[PET-MAD-S 1.6 (machine-learned potential)] hexagonal ZrO [P-62m], Ga substituting for Zr (6-fold site), 1 in 18: substitution energy = 3.57 eV
[HSE06] Hf2GaAl3 [R-3m], Mn substituting for Hf, 1 in 8: density of states within about 0.4 eV of the Fermi level = 0.269 states/eV per atom, spin polarisation near the Fermi level = 9.04 %, net spin moment of the cell = 2.993 μB, largest spin moment on one atom = 4.234 μB
[r²SCAN+SOC] Pd4Cu3As [I4/mmm, tetragonal], neutral Pd antisite on the As site, 32-atom cell, from the pure elements (remark: doubtful: it includes the strain energy of another functional's geometry): formation energy = 0.22 eV
[PET-OMat-S (machine-learned potential)] CoPt3Ni2Al5Cd [P1, triclinic], far pair (remark: not the ground state; doubtful: the cell, or its vacuum, may be too small for this result): interaction energy of the pair (negative for attraction) = 0.052 eV
[HSE12] Mn4PdNi5 [Pmmm] (remark: doubtful: it relaxed to a cell whose proportions differ from the given one's by over 8%): density of states within about 0.4 eV of the Fermi level = 0.170 states/eV per atom, spin polarisation near the Fermi level = 30.02 %, largest spin moment on one atom = 4.152 μB
[PBEsol+SOC] NbAu2 [I4/mmm, tetragonal], neutral Nb antisite on the Au site, 27-atom cell: density of states within about 0.4 eV of the Fermi level = 0.663 states/eV per atom
[r2SCAN] CsK2PdF5 [P4/mbm, tetragonal], neutral F vacancy (6-fold site), 36-atom cell: theoretical widest gap near the Fermi level = 1.750 eV, theoretical gap between filled and empty levels = 1.750 eV
[r²SCAN-L] Sc3Ir2Ni [P4/mmm, tetragonal] (remark: doubtful: it includes the strain energy of another functional's geometry): formation energy = -0.90 eV/atom
[rev-vdW-DF2] Ta2WGe6 [C222, orthorhombic], (001)-oriented surface, 20.1 Å film: work function = 4.38 eV
[HSE06] In2NAs [P1], neutral As vacancy (site 1 of 3), 24-atom cell (remark: doubtful): theoretical widest gap near the Fermi level = 0.302 eV, theoretical gap between filled and empty levels = 0.000 eV
[HSE12] TiCo [Cmcm, orthorhombic], (001)-oriented surface, 4.0 Å film: work function = 4.03 eV
[HSE06] TiNbIr2Co2 [Amm2, orthorhombic] (remark: doubtful: it includes the strain energy of another functional's geometry): energy of mixing from NbIrCo and TiIrCo in the P63/mmc structure = -6.202 meV/atom
[MACE-MPA-0 (machine-learned potential)] Li6UO6 [R-3m], (10-11) surface, 5.2 Å film: surface energy = 0.48 J/m2
[HSE06] gallium niobate [C2/m, monoclinic]: theoretical widest gap near the Fermi level = 5.214 eV, theoretical gap between filled and empty levels = 5.214 eV
[MS-B86bl] Zr6PdBi2 [P31m, trigonal], Sn substitutional on Bi, 1 in 6 (remark: doubtful: it includes the strain energy of another functional's geometry): substitution energy = -0.35 eV
[r²SCAN+rVV10] Ga3Al4N7 [Cm, monoclinic], Zn substitutional on Ga (site 1 of 3), 1 in 6: theoretical widest gap near the Fermi level = 3.179 eV, theoretical gap between filled and empty levels = 0.000 eV
[PBEsol] Au4In5Sn3 [I-42m, tetragonal]: formation energy = -0.22 eV/atom
[SevenNet-l3i5 (machine-learned potential)] Ti2V5W5 [P3m1], Hf substituting for V (next to 2 Ti, 3 V and 9 W), 1 in 15: substitution energy = 0.23 eV
[HSE06] Ta5Rh4Pt [P4/mmm], (101) surface, 8.4 Å film (remark: doubtful): work function = 4.05 eV
[rev-vdW-DF2] PtGaSi [P4/nmm], (101) surface, 10.1 Å film: work function = 4.90 eV
[r²SCAN+rVV10] NbNi2Si2 [I4/mmm, tetragonal], Cu substitutional on Ni, 1 in 10: density of states within about 0.4 eV of the Fermi level = 0.469 states/eV per atom
[r²SCAN+rVV10] orthorhombic CsO4I [Pnma, orthorhombic], (001)-oriented surface, 7.2 Å film: ionization energy = 7.70 eV
[r2SCAN] YNiAu [P21/c], In substituting for Au, 1 in 8: substitution energy = 0.39 eV
[r²SCAN+rVV10] NaFeAlH6 [P312, trigonal], neutral O in an interstitial position, 72-atom cell: net spin moment of the cell = 2 μB